Computed values

Compound & Symmetry & Case & Method & Remark & Result \\
\hline
Ti3SiN2 & P63/mmc & dilute O solute on N's site & r2SCAN & - & enthalpy of solution at saturation 0.46 eV; volume change ΔV 1.2 Å³ per solute atom \\
MoCoB & Pnma & dilute O solute on B's site & r2SCAN & - & enthalpy of solution at saturation 3.37 eV; volume change ΔV 2.5 Å³ per solute atom \\
Cu-Sn compound Cu₃Sn & P6₃/mmc, no. 194 & dilute Pt impurity & r2SCAN & it replaces Cu & enthalpy of solution at saturation 0.51 eV; volume change ΔV 3.9 Å³ per solute atom \\
HfAl₄C₄ (hafnium aluminum carbide) & P3̄m1, no. 164 & dilute Cu impurity & r2SCAN & it replaces C & enthalpy of solution at saturation 2.22 eV; volume change ΔV 7.5 Å³ per solute atom \\
Ni₂₀Ga₃B₆ (nickel gallium boride) & Fm3̄m, no. 225 & dilute Te impurity & r2SCAN & it replaces Ga & enthalpy of solution at saturation 0.83 eV; volume change ΔV 6.2 Å³ per solute atom \\
orthorhombic tungsten semicarbide & - & dilute Sr incorporated on the W sublattice & r2SCAN & - & enthalpy of solution at saturation 3.69 eV; volume change ΔV 10.9 Å³ per solute atom \\
D019 WCo₃ & - & dilute P impurity & r2SCAN & it replaces Co & enthalpy of solution at saturation 0.87 eV; volume change ΔV 0.8 Å³ per solute atom \\
chromium aluminium carbide MAX phase & P6₃/mmc, no. 194 & dilute Cu impurity & r2SCAN & it replaces Al & enthalpy of solution at saturation 0.63 eV; volume change ΔV -0.9 Å³ per solute atom \\
Ni₄Ge₃Si & P2₁/m, no. 11 & dilute Au impurity & r2SCAN & it replaces Ni & enthalpy of solution at saturation 0.88 eV; volume change ΔV 9.5 Å³ per solute atom \\
3R-CaSi2 & R-3m & dilute Ga solute & r2SCAN & it replaces Si & enthalpy of solution at saturation 0.28 eV; volume change ΔV 5.7 Å³ per solute atom; maximum binding energy between the solute and a neighbouring vacancy 0.18 eV \\
aluminium diboride & P6/mmm, no. 191 & dilute Mg incorporated on the Al sublattice & r2SCAN & - & enthalpy of solution at saturation -0.11 eV; volume change ΔV 1.5 Å³ per solute atom \\
Nb₅N₆ (niobium nitride) & P6₃/mcm, no. 193 & dilute Rh impurity & r2SCAN & it replaces Nb & enthalpy of solution at saturation 1.79 eV; volume change ΔV 1.1 Å³ per solute atom; solute magnetic moment 1.1 μB \\